First-principles data

amorphous phase of InGaZnO₄ (3 K/ps quench), Ga atom (bonded to 4 O; 3.71 Å from the defect) at interstitial H (charge -1; as H on metal; nearest metals Ga at 1.7 Å, Zn at 1.8 Å, Ga at 2.5 Å, In at 2.9 Å and In at 3.2 Å); HSE06 on r²SCAN geometries (remark: such values missed their lab check; a learned potential made the glass; usually not the lowest form at this charge; the sign means little, as η is near 1); ⁷¹Ga C_Q: 13.7 MHz
pentatitanium trisilicide (Ti₅Si₃) (P6₃/mcm), Sn diffusing by the vacancy mechanism, occupying the Ti lattice site, associated with a missing Ti atom; r2SCAN meta-GGA (remark: not checked against measurements; an upper bound; activation energies built on it missed their lab check); activation energy for migration in the [001] direction: 2.61 eV; upper bound on the migration barrier for three-dimensional diffusion: 3.63 eV; highest saddle-point energy for solute jumps, relative to the most stable solute–vacancy pair: 0.84 eV